Relaxed structures from a DFT study of the reaction NH2* + aniline → NHPh* + NH3 (surface group's replacement) on β-Si3N4(0001) with 6.0 NH2 and 6.0 NH per nm²

They can include metastable forms, forms that only their symmetry keeps from distorting, and reference structures, such as a clean host or a free molecule. Many lattices were held, and may come from another functional. Learned potentials proposed many of the starting structures, and made any amorphous part.

A slab (6 C, 52 H, 70 N and 45 Si atoms), relaxed in r2SCAN+rVV10 with the first 60 atoms held:
173
Lattice="13.1581 0 0 -6.5791 11.3953 0 0 0 27.5" pbc="T T F"
H 10.907 0.976 6
H 6.859 1.361 6
H 1.971 1.461 6
H 4.328 4.775 6
H 0.28 5.159 6
H 8.55 5.26 6
H -2.251 8.573 6
H 6.859 8.958 6
H 1.971 9.058 6
H 4.546 1.866 6.36
H -0.657 2.727 6.36
H 9.269 3.005 6.359
H -2.033 5.664 6.36
H 5.922 6.525 6.36
H 2.689 6.803 6.359
H 4.546 9.463 6.36
H -0.657 10.323 6.36
H -3.89 10.602 6.359
N 8.772 0 7.197
Si 10.487 0.212 7.197
Si 7.731 1.379 7.197
Si 1.52 2.207 7.197
N -0.203 2.392 7.197
N 4.609 2.426 7.197
N 8.752 2.779 7.197
N 2.193 3.798 7.197
Si 3.908 4.011 7.197
Si 1.152 5.177 7.197
Si 8.099 6.006 7.197
N -1.97 6.225 7.197
N 6.376 6.191 7.197
N 2.173 6.577 7.197
N -4.386 7.597 7.197
Si -2.672 7.809 7.197
Si 7.731 8.975 7.197
Si 1.52 9.804 7.197
N -0.203 9.989 7.197
N 4.609 10.023 7.197
N -4.406 10.375 7.197
N 4.386 0 8.649
N 10.985 1.02 8.649
N 1.97 1.372 8.649
N 6.783 1.406 8.649
Si 5.059 1.591 8.649
Si -1.152 2.42 8.649
Si 9.251 3.586 8.649
N -2.193 3.799 8.649
N 4.406 4.818 8.649
N 0.203 5.205 8.649
N 8.549 5.171 8.649
Si -1.52 5.389 8.649
Si 5.427 6.218 8.649
Si 2.672 7.384 8.649
N 4.386 7.597 8.649
N -2.173 8.617 8.649
N 1.97 8.969 8.649
N 6.782 9.003 8.649
Si 5.059 9.188 8.649
Si -1.152 10.017 8.649
Si -3.908 11.183 8.649
N 8.773 0 10.132
Si 10.494 0.2 10.102
Si 7.739 1.39 10.101
Si 1.505 2.207 10.102
N -0.22 2.391 10.095
N 4.617 2.414 10.094
N 8.761 2.792 10.095
N 2.193 3.798 10.132
Si 3.914 3.998 10.101
Si 1.159 5.188 10.1
Si 8.086 6.007 10.1
N -1.962 6.211 10.094
N 6.361 6.189 10.094
N 2.182 6.59 10.094
N -4.386 7.598 10.129
Si -2.665 7.797 10.1
Si 7.738 8.988 10.102
Si 1.507 9.805 10.101
N -0.217 9.99 10.092
N 4.618 10.009 10.096
N -4.401 10.39 10.094
N -2.167 8.602 11.549
N 4.384 0.001 11.643
N 10.991 1.002 11.557
N 1.951 1.375 11.556
N 6.794 1.421 11.554
Si 5.075 1.587 11.555
Si -1.164 2.409 11.557
Si 9.246 3.602 11.557
N 4.412 4.8 11.556
N 0.216 5.217 11.554
N 8.534 5.176 11.553
Si -1.505 5.388 11.558
Si 5.419 6.205 11.557
Si 2.669 7.398 11.555
N 4.388 7.595 11.65
N 1.955 8.971 11.555
N 6.794 9.017 11.556
Si 5.074 9.183 11.558
Si -1.164 10.007 11.552
Si -3.913 11.198 11.555
N -2.193 3.8 11.651
N -0.157 2.42 12.939
N 4.563 2.45 12.938
N 8.748 2.728 12.938
N 6.426 6.214 12.939
N -2.007 6.259 12.94
N 2.178 6.519 12.938
N -0.158 10.025 12.929
N 4.558 10.046 12.941
N -4.405 10.323 12.938
Si 10.474 0.226 13.019
Si 7.722 1.363 13.017
Si 1.537 2.207 13.018
Si 3.899 4.022 13.016
Si 1.146 5.158 13.013
Si 8.122 6.009 13.016
Si -2.677 7.832 13.016
Si 7.727 8.959 13.016
Si 1.534 9.807 13.014
N 8.77 0.001 13.179
N 2.194 3.796 13.183
N -4.382 7.597 13.172
H 4.142 1.815 13.618
H 9.504 2.685 13.624
H -0.496 3.104 13.617
H -2.426 5.628 13.625
H 2.941 6.463 13.614
H 6.092 6.899 13.619
H 4.143 9.417 13.63
H -3.636 10.257 13.61
H -0.5 10.701 13.614
N 10.916 1.13 14.426
N 6.721 1.288 14.424
N 2.102 1.371 14.422
N 4.34 4.927 14.423
N 0.144 5.086 14.422
N 8.693 5.184 14.423
N -2.254 8.757 14.407
N 6.729 8.88 14.427
N 2.065 8.967 14.435
H 1.808 0.41 14.536
H 11.899 1.336 14.547
H 5.322 5.141 14.541
H 1.755 8.001 14.479
H -1.273 8.961 14.548
H 6.057 2.035 14.575
H 8.371 4.242 14.592
H -0.509 5.845 14.569
H 6.061 9.627 14.567
H 10.501 0.783 15.281
H 7.204 1.03 15.274
H 2.027 1.891 15.286
H 3.928 4.584 15.282
H 0.647 4.853 15.269
H 8.706 5.746 15.264
H -2.677 8.428 15.267
H 7.24 8.672 15.276
H 1.778 9.459 15.275
H -1.77 5.37 16.826
H 0.254 6.786 16.851
C -1.844 6.407 17.14
C -0.705 7.199 17.154
H 9.192 6.313 17.518
C -3.078 6.937 17.51
C -0.778 8.545 17.532
N 0.354 9.355 17.484
H 1.23 8.864 17.591
C -3.155 8.276 17.883
C -2.022 9.078 17.89
H 0.311 10.176 18.068
H -4.11 8.706 18.17
H -2.096 10.128 18.161

A slab (6 C, 52 H, 70 N and 45 Si atoms), relaxed in r2SCAN+rVV10 with the first 60 atoms held:
173
Lattice="13.1581 0 0 -6.5791 11.3953 0 0 0 27.5" pbc="T T F"
H 10.907 0.976 6
H 6.859 1.361 6
H 1.971 1.461 6
H 4.328 4.775 6
H 0.28 5.159 6
H 8.55 5.26 6
H -2.251 8.573 6
H 6.859 8.958 6
H 1.971 9.058 6
H 4.546 1.866 6.36
H -0.657 2.727 6.36
H 9.269 3.005 6.359
H -2.033 5.664 6.36
H 5.922 6.525 6.36
H 2.689 6.803 6.359
H 4.546 9.463 6.36
H -0.657 10.323 6.36
H -3.89 10.602 6.359
N 8.772 0 7.197
Si 10.487 0.212 7.197
Si 7.731 1.379 7.197
Si 1.52 2.207 7.197
N -0.203 2.392 7.197
N 4.609 2.426 7.197
N 8.752 2.779 7.197
N 2.193 3.798 7.197
Si 3.908 4.011 7.197
Si 1.152 5.177 7.197
Si 8.099 6.006 7.197
N -1.97 6.225 7.197
N 6.376 6.191 7.197
N 2.173 6.577 7.197
N -4.386 7.597 7.197
Si -2.672 7.809 7.197
Si 7.731 8.975 7.197
Si 1.52 9.804 7.197
N -0.203 9.989 7.197
N 4.609 10.023 7.197
N -4.406 10.375 7.197
N 4.386 0 8.649
N 10.985 1.02 8.649
N 1.97 1.372 8.649
N 6.783 1.406 8.649
Si 5.059 1.591 8.649
Si -1.152 2.42 8.649
Si 9.251 3.586 8.649
N -2.193 3.799 8.649
N 4.406 4.818 8.649
N 0.203 5.205 8.649
N 8.549 5.171 8.649
Si -1.52 5.389 8.649
Si 5.427 6.218 8.649
Si 2.672 7.384 8.649
N 4.386 7.597 8.649
N -2.173 8.617 8.649
N 1.97 8.969 8.649
N 6.782 9.003 8.649
Si 5.059 9.188 8.649
Si -1.152 10.017 8.649
Si -3.908 11.183 8.649
N 8.774 0.001 10.122
Si 10.494 0.2 10.101
Si 7.739 1.389 10.098
Si 1.504 2.209 10.101
N -0.221 2.391 10.096
N 4.617 2.413 10.092
N 8.758 2.793 10.096
N 2.193 3.798 10.131
Si 3.914 3.998 10.101
Si 1.159 5.189 10.101
Si 8.084 6.006 10.102
N -1.964 6.211 10.094
N 6.36 6.19 10.095
N 2.181 6.591 10.094
N 8.769 7.596 10.128
Si -2.669 7.796 10.101
Si 7.737 8.987 10.102
Si 1.511 9.806 10.099
N -0.217 9.99 10.098
N 4.62 10.01 10.095
N -4.401 10.39 10.095
N 6.795 1.411 11.548
Si -1.171 10.003 11.549
N 4.381 0.001 11.644
N 10.988 1 11.556
N 1.948 1.377 11.556
Si 5.077 1.586 11.552
Si -1.167 2.405 11.558
Si 9.24 3.601 11.561
N 4.41 4.803 11.554
N 0.214 5.217 11.554
N 8.532 5.177 11.558
Si -1.506 5.381 11.553
Si 5.418 6.207 11.557
Si 2.669 7.402 11.554
N 4.389 7.597 11.65
N -2.181 8.601 11.554
N 1.968 8.98 11.55
N 6.796 9.022 11.558
Si 5.075 9.186 11.559
Si -3.915 11.202 11.554
N 10.96 3.795 11.651
N -0.161 2.415 12.941
N 4.546 2.452 12.926
N 8.736 2.731 12.947
N -2.01 6.248 12.935
N 6.424 6.218 12.939
N 2.171 6.529 12.937
N -0.156 9.994 12.921
N 4.565 10.051 12.943
N -4.404 10.328 12.942
Si 10.469 0.225 13.018
Si 7.725 1.357 13.016
Si 1.534 2.214 13.015
Si 3.892 4.028 13.014
Si 1.14 5.166 13.018
Si 8.12 6.011 13.022
Si -2.68 7.815 13.018
Si 7.724 8.964 13.021
Si 1.534 9.8 13.015
N 2.188 3.803 13.179
N -4.385 7.604 13.176
N 2.186 11.386 13.156
H 4.128 1.826 13.615
H 9.495 2.682 13.628
H -0.501 3.095 13.623
H -2.433 5.618 13.619
H 2.929 6.479 13.62
H 6.084 6.898 13.621
H 4.156 9.419 13.632
H -3.658 10.325 13.636
H -0.689 10.122 13.773
N 10.888 1.135 14.422
N 2.101 1.385 14.427
N 4.338 4.925 14.421
N 0.142 5.09 14.426
N 8.693 5.192 14.428
N -2.196 8.672 14.44
N 6.729 8.893 14.431
N 2.06 8.976 14.439
N 6.799 1.453 14.484
H 6.236 2.301 14.483
H 5.317 5.145 14.548
H 1.765 0.441 14.567
H 6.126 0.695 14.56
H 11.862 1.342 14.592
H 8.395 4.241 14.594
H -0.544 5.82 14.562
H 1.76 8.016 14.552
H 6.061 9.638 14.572
H -1.249 8.544 14.774
H -2.824 8.607 15.232
H 10.397 0.879 15.268
H 2.021 1.932 15.276
H 3.913 4.605 15.281
H 0.637 4.879 15.283
H 8.687 5.742 15.276
H 7.22 8.663 15.285
H 1.913 9.513 15.284
H 7.319 0.596 16.297
H 4.873 0.943 16.502
H -3.877 11.253 16.885
C -1.743 11.327 16.896
N 0.671 11.296 17.042
C -2.965 10.714 17.126
C -0.542 10.662 17.203
H 1.492 10.727 17.174
C -3.038 9.432 17.666
C -0.622 9.362 17.732
H -3.998 8.967 17.865
C -1.852 8.765 17.966
H 0.295 8.831 17.976
H -1.884 7.764 18.386

A slab (6 C, 52 H, 70 N and 45 Si atoms), relaxed in r2SCAN+rVV10 with the first 60 atoms held:
173
Lattice="13.1581 0 0 -6.5791 11.3953 0 0 0 27.5" pbc="T T F"
H 10.907 0.976 6
H 6.859 1.361 6
H 1.971 1.461 6
H 4.328 4.775 6
H 0.28 5.159 6
H 8.55 5.26 6
H -2.251 8.573 6
H 6.859 8.958 6
H 1.971 9.058 6
H 4.546 1.866 6.36
H -0.657 2.727 6.36
H 9.268 3.005 6.359
H -2.033 5.664 6.36
H 5.922 6.525 6.36
H 2.69 6.803 6.359
H 4.546 9.463 6.36
H -0.657 10.323 6.36
H -3.89 10.602 6.359
N 8.772 0 7.197
Si 10.487 0.212 7.197
Si 7.731 1.378 7.197
Si 1.52 2.207 7.197
N -0.203 2.392 7.197
N 4.609 2.426 7.197
N 8.752 2.779 7.197
N 2.193 3.798 7.197
Si 3.908 4.011 7.197
Si 1.152 5.177 7.197
Si 8.099 6.006 7.197
N -1.97 6.225 7.197
N 6.376 6.19 7.197
N 2.173 6.577 7.197
N -4.386 7.597 7.197
Si -2.672 7.809 7.197
Si 7.731 8.975 7.197
Si 1.52 9.804 7.197
N -0.203 9.989 7.197
N 4.609 10.023 7.197
N -4.406 10.375 7.197
N 4.386 0 8.649
N 10.985 1.02 8.649
N 1.97 1.372 8.649
N 6.782 1.406 8.649
Si 5.059 1.591 8.649
Si -1.152 2.42 8.649
Si 9.251 3.586 8.649
N -2.193 3.798 8.649
N 4.406 4.818 8.649
N 0.203 5.205 8.649
N 8.549 5.171 8.649
Si -1.52 5.39 8.649
Si 5.427 6.218 8.649
Si 2.672 7.384 8.649
N 4.386 7.597 8.649
N -2.173 8.617 8.649
N 1.97 8.969 8.649
N 6.782 9.003 8.649
Si 5.059 9.188 8.649
Si -1.152 10.017 8.649
Si -3.908 11.183 8.649
N 8.772 0 10.131
Si 10.491 0.203 10.102
Si 7.738 1.39 10.103
Si 1.505 2.208 10.102
N -0.22 2.391 10.095
N 4.618 2.413 10.096
N 8.76 2.791 10.095
N 2.192 3.799 10.13
Si 3.913 3.998 10.101
Si 1.159 5.19 10.103
Si 8.085 6.006 10.102
N -1.961 6.211 10.094
N 6.359 6.189 10.095
N 2.181 6.592 10.097
N -4.385 7.595 10.124
Si -2.665 7.796 10.098
Si 7.741 8.985 10.098
Si 1.506 9.804 10.103
N -0.218 9.989 10.093
N 4.615 10.011 10.094
N -4.401 10.39 10.094
N -2.173 8.602 11.546
N 6.796 9.007 11.549
Si 5.08 9.181 11.546
N 4.384 0 11.647
N 10.988 1.004 11.556
N 1.952 1.377 11.556
N 6.795 1.417 11.559
Si 5.075 1.585 11.558
Si -1.163 2.41 11.557
Si 9.246 3.603 11.557
N -2.193 3.8 11.649
N 4.409 4.8 11.556
N 0.216 5.22 11.557
N 8.529 5.174 11.555
Si -1.505 5.388 11.558
Si 5.417 6.203 11.557
Si 2.667 7.403 11.559
N 1.956 8.977 11.561
Si -1.166 10.004 11.552
Si -3.914 11.199 11.556
N 4.388 7.596 11.654
N -0.159 2.418 12.941
N 4.566 2.451 12.942
N 8.752 2.727 12.938
N 6.421 6.207 12.94
N -2.013 6.259 12.935
N 2.182 6.523 12.945
N -0.156 10.013 12.928
N 4.587 10.064 12.924
N -4.412 10.326 12.937
Si 10.481 0.233 13.021
Si 7.726 1.362 13.021
Si 1.537 2.209 13.019
Si 3.897 4.021 13.018
Si 1.142 5.163 13.021
Si 8.118 6.003 13.021
Si -2.688 7.828 13.009
Si 7.725 8.959 13.011
Si 1.533 9.816 13.026
N 8.781 0.002 13.18
N 2.192 3.8 13.18
N 8.765 7.594 13.164
H 4.142 1.818 13.623
H 9.504 2.696 13.626
H -0.497 3.102 13.62
H -2.416 5.629 13.63
H 2.96 6.431 13.601
H 6.073 6.873 13.63
H -3.644 10.255 13.61
H -0.516 10.65 13.638
H 4.397 9.428 13.689
N 10.922 1.112 14.437
N 6.738 1.302 14.446
N 2.106 1.38 14.425
N 4.334 4.929 14.425
N 0.145 5.093 14.43
N 8.687 5.189 14.43
N -2.273 8.756 14.393
N 6.734 8.904 14.438
H 1.818 0.419 14.55
H 1.801 7.993 14.47
H -1.29 8.934 14.548
N 1.89 9.003 14.514
H 11.894 1.34 14.587
H 6.083 2.066 14.557
H 8.376 4.246 14.613
H 5.318 5.12 14.563
H -0.507 5.851 14.591
H 6.215 9.747 14.649
H 2.738 9.253 15.005
H 10.448 0.85 15.29
H 7.287 1.173 15.289
H 2.032 1.908 15.285
H 3.898 4.604 15.278
H 0.647 4.863 15.279
H 8.746 5.745 15.273
H -2.706 8.446 15.255
H 7.258 8.608 15.254
H 0.586 9.751 15.97
H -0.608 10.888 16.31
N -0.118 10.067 16.641
H 0.488 7.498 16.744
C -0.503 7.729 17.126
C -0.934 9.066 17.132
H -0.999 5.686 17.526
C -1.345 6.715 17.559
C -2.213 9.35 17.634
H -2.559 10.381 17.648
C -2.626 6.998 18.027
C -3.045 8.327 18.07
H -3.278 6.202 18.369
H -4.033 8.572 18.448

A slab (6 C, 49 H, 69 N and 45 Si atoms), relaxed in r2SCAN+rVV10 with the first 60 atoms held:
169
Lattice="13.1581 0 0 -6.5791 11.3953 0 0 0 27.5" pbc="T T F"
H 10.907 0.976 6
H 6.859 1.361 6
H 1.971 1.461 6
H 4.328 4.775 6
H 0.28 5.159 6
H 8.55 5.26 6
H -2.251 8.573 6
H 6.859 8.958 6
H 1.971 9.058 6
H 4.546 1.866 6.36
H -0.657 2.727 6.36
H 9.269 3.005 6.359
H -2.033 5.664 6.36
H 5.922 6.525 6.36
H 2.689 6.803 6.359
H 4.546 9.463 6.36
H -0.657 10.323 6.36
H -3.89 10.602 6.359
N 8.772 0 7.197
Si 10.487 0.212 7.197
Si 7.731 1.379 7.197
Si 1.52 2.207 7.197
N -0.203 2.392 7.197
N 4.609 2.426 7.197
N 8.752 2.779 7.197
N 2.193 3.798 7.197
Si 3.908 4.011 7.197
Si 1.152 5.177 7.197
Si 8.099 6.006 7.197
N -1.97 6.225 7.197
N 6.376 6.191 7.197
N 2.173 6.577 7.197
N -4.386 7.597 7.197
Si -2.672 7.809 7.197
Si 7.731 8.975 7.197
Si 1.52 9.804 7.197
N -0.203 9.989 7.197
N 4.609 10.023 7.197
N -4.406 10.375 7.197
N 4.386 0 8.649
N 10.985 1.02 8.649
N 1.97 1.372 8.649
N 6.783 1.406 8.649
Si 5.059 1.591 8.649
Si -1.152 2.42 8.649
Si 9.251 3.586 8.649
N -2.193 3.799 8.649
N 4.406 4.818 8.649
N 0.203 5.205 8.649
N 8.549 5.171 8.649
Si -1.52 5.389 8.649
Si 5.427 6.218 8.649
Si 2.672 7.384 8.649
N 4.386 7.597 8.649
N -2.173 8.617 8.649
N 1.97 8.969 8.649
N 6.782 9.003 8.649
Si 5.059 9.188 8.649
Si -1.152 10.017 8.649
Si -3.908 11.183 8.649
Si 10.491 0.201 10.104
Si 7.738 1.39 10.102
Si 1.505 2.208 10.101
N -0.22 2.391 10.094
N 4.616 2.413 10.092
N 8.762 2.79 10.093
N 2.193 3.799 10.132
Si 3.914 3.998 10.1
Si 1.16 5.19 10.101
Si 8.087 6.006 10.101
N -1.96 6.212 10.093
N 6.362 6.189 10.093
N 2.184 6.591 10.093
N -4.385 7.596 10.131
Si -2.664 7.797 10.102
Si 7.74 8.986 10.101
Si 1.503 9.801 10.106
N -0.22 9.99 10.094
N 4.616 10.009 10.096
N -4.401 10.389 10.093
N 2.191 11.392 10.135
N 4.38 0.003 11.638
N 10.988 1.001 11.558
N 1.947 1.376 11.556
N 6.794 1.427 11.557
Si 5.074 1.586 11.552
Si -1.164 2.406 11.556
Si 9.252 3.601 11.553
N -2.188 3.799 11.642
N 4.416 4.798 11.555
N 0.218 5.226 11.556
N 8.532 5.172 11.554
Si -1.503 5.387 11.555
Si 5.421 6.205 11.554
Si 2.672 7.4 11.553
N 4.39 7.597 11.648
N -2.167 8.6 11.555
N 1.936 8.965 11.569
N 6.799 9.014 11.555
Si 5.08 9.184 11.553
Si -1.17 10.01 11.552
Si -3.916 11.2 11.553
N -0.16 2.423 12.938
N 4.551 2.442 12.936
N 8.772 2.72 12.933
N 6.427 6.22 12.936
N -2.016 6.251 12.934
N 2.212 6.499 12.936
N -0.169 10.041 12.932
N 4.569 10.055 12.93
N -4.403 10.324 12.937
Si 10.477 0.229 13.028
Si 7.726 1.371 13.019
Si 1.532 2.207 13.02
Si 3.896 4.016 13.011
Si 1.145 5.157 13.018
Si 8.123 6.007 13.017
Si -2.677 7.825 13.02
Si 7.729 8.961 13.018
Si 1.517 9.824 13.026
N 8.77 0.002 13.179
N 2.193 3.795 13.18
N -4.383 7.597 13.179
H 4.113 1.808 13.607
H 9.532 2.665 13.613
H -0.503 3.096 13.625
H -2.428 5.618 13.622
H 3.018 6.353 13.552
H 6.095 6.911 13.61
H -3.644 10.28 13.619
H -0.523 10.693 13.632
H 4.305 9.43 13.685
H 2.03 7.909 14.225
N 10.915 1.115 14.44
N 2.098 1.376 14.424
N 6.721 1.35 14.424
N 4.344 4.933 14.411
N 0.145 5.102 14.423
N 8.683 5.172 14.42
N -2.232 8.723 14.426
N 1.954 8.905 14.428
N 6.736 8.885 14.431
H 6.02 2.081 14.459
H 8.389 4.212 14.544
H 5.329 5.134 14.524
H -0.512 5.86 14.548
H 1.787 0.422 14.554
H 11.896 1.327 14.564
H -1.248 8.906 14.573
H 6.113 9.655 14.634
H 10.508 0.743 15.292
H 7.245 1.32 15.29
H 2.024 1.907 15.282
H 3.931 4.602 15.274
H 0.65 4.914 15.28
H 8.625 5.697 15.282
H -2.675 8.407 15.279
H 7.233 8.604 15.267
H 4.058 7.718 15.534
C 2.607 9.311 15.585
H 1.282 10.944 15.969
C 3.715 8.599 16.073
C 2.179 10.438 16.303
C 4.39 9.03 17.208
C 2.866 10.869 17.43
H 5.252 8.469 17.559
C 3.984 10.175 17.887
H 9.092 0.349 17.968
H 4.52 10.514 18.767

A slab (6 C, 49 H, 69 N and 45 Si atoms), relaxed in r2SCAN+rVV10 with the first 60 atoms held:
169
Lattice="13.1581 0 0 -6.5791 11.3953 0 0 0 27.5" pbc="T T F"
H 10.907 0.976 6
H 6.859 1.361 6
H 1.971 1.461 6
H 4.328 4.775 6
H 0.28 5.159 6
H 8.55 5.26 6
H -2.251 8.573 6
H 6.859 8.958 6
H 1.971 9.058 6
H 4.546 1.866 6.36
H -0.657 2.727 6.36
H 9.269 3.005 6.359
H -2.033 5.664 6.36
H 5.922 6.525 6.36
H 2.689 6.803 6.359
H 4.546 9.463 6.36
H -0.657 10.323 6.36
H -3.89 10.602 6.359
N 8.772 0 7.197
Si 10.487 0.212 7.197
Si 7.731 1.379 7.197
Si 1.52 2.207 7.197
N -0.203 2.392 7.197
N 4.609 2.426 7.197
N 8.752 2.779 7.197
N 2.193 3.798 7.197
Si 3.908 4.011 7.197
Si 1.152 5.177 7.197
Si 8.099 6.006 7.197
N -1.97 6.225 7.197
N 6.376 6.191 7.197
N 2.173 6.577 7.197
N -4.386 7.597 7.197
Si -2.672 7.809 7.197
Si 7.731 8.975 7.197
Si 1.52 9.804 7.197
N -0.203 9.989 7.197
N 4.609 10.023 7.197
N -4.406 10.375 7.197
N 4.386 0 8.649
N 10.985 1.02 8.649
N 1.97 1.372 8.649
N 6.783 1.406 8.649
Si 5.059 1.591 8.649
Si -1.152 2.42 8.649
Si 9.251 3.586 8.649
N -2.193 3.799 8.649
N 4.406 4.818 8.649
N 0.203 5.205 8.649
N 8.549 5.171 8.649
Si -1.52 5.389 8.649
Si 5.427 6.218 8.649
Si 2.672 7.384 8.649
N 4.386 7.597 8.649
N -2.173 8.617 8.649
N 1.97 8.969 8.649
N 6.782 9.003 8.649
Si 5.059 9.188 8.649
Si -1.152 10.017 8.649
Si -3.908 11.183 8.649
Si 10.493 0.2 10.102
Si 7.738 1.391 10.102
Si 1.505 2.207 10.101
N -0.219 2.392 10.093
N 4.616 2.413 10.092
N 8.762 2.791 10.094
N 2.193 3.799 10.132
Si 3.914 3.998 10.1
Si 1.158 5.188 10.1
Si 8.087 6.007 10.101
N -1.962 6.212 10.094
N 6.362 6.19 10.093
N 2.18 6.59 10.092
N -4.386 7.598 10.132
Si -2.664 7.798 10.103
Si 7.738 8.988 10.102
Si 1.505 9.802 10.103
N -0.219 9.988 10.095
N 4.616 10.009 10.095
N -4.4 10.389 10.094
N 2.193 11.393 10.135
Si 2.672 7.395 11.549
N 4.383 0.003 11.641
N 10.993 1 11.557
N 1.948 1.374 11.555
N 6.795 1.427 11.554
Si 5.076 1.588 11.553
Si -1.163 2.409 11.554
Si 9.246 3.603 11.556
N -2.193 3.799 11.646
N 4.413 4.799 11.554
N 0.215 5.222 11.554
N 8.533 5.176 11.555
Si -1.506 5.387 11.556
Si 5.42 6.204 11.555
N 4.388 7.594 11.645
N -2.165 8.6 11.557
N 1.945 8.966 11.565
N 6.794 9.02 11.557
Si 5.075 9.182 11.555
Si -1.167 10.009 11.554
Si -3.914 11.199 11.555
N -0.156 2.429 12.934
N 4.557 2.45 12.934
N 8.753 2.729 12.937
N 6.425 6.221 12.936
N -2.016 6.252 12.937
N 2.201 6.5 12.932
N -0.165 10.041 12.936
N 4.545 10.043 12.934
N -4.402 10.322 12.937
Si 10.476 0.229 13.021
Si 7.716 1.374 13.024
Si 1.537 2.206 13.019
Si 3.898 4.02 13.015
Si 1.144 5.152 13.014
Si 8.12 6.008 13.019
Si -2.678 7.826 13.024
Si 7.725 8.96 13.019
Si 1.525 9.829 13.01
N 8.769 0.009 13.177
N 2.194 3.794 13.18
N -4.384 7.598 13.182
H 4.137 1.815 13.615
H 9.503 2.688 13.629
H -0.492 3.116 13.611
H -2.433 5.618 13.621
H 2.995 6.383 13.568
H 6.087 6.904 13.615
H 4.172 9.408 13.638
H -3.641 10.272 13.617
H -0.508 10.725 13.612
H 1.858 7.892 14.186
N 10.941 1.124 14.422
N 6.707 1.308 14.413
N 2.098 1.373 14.423
N 4.333 4.938 14.412
N 0.143 5.093 14.418
N 8.679 5.176 14.426
N -2.236 8.725 14.429
N 1.982 8.884 14.397
N 6.719 8.891 14.423
H 11.923 1.36 14.49
H 5.311 5.153 14.55
H 1.794 0.418 14.554
H 6.025 2.038 14.557
H 8.362 4.227 14.566
H -0.525 5.839 14.562
H -1.258 8.935 14.577
H 6.067 9.65 14.57
H 10.598 0.754 15.3
H 7.097 0.96 15.276
H 2.041 1.904 15.282
H 3.887 4.65 15.273
H 0.62 4.844 15.274
H 8.624 5.715 15.28
H -2.674 8.414 15.286
H 7.209 8.66 15.278
H 2.211 11.259 15.621
C 1.784 9.163 15.743
H 1.32 7.12 16.222
C 1.938 10.449 16.286
C 1.445 8.122 16.626
C 1.751 10.678 17.643
H 8.457 0.29 18.03
C 1.266 8.36 17.98
C 1.413 9.641 18.505
H 1.003 7.533 18.633
H 1.269 9.825 19.564
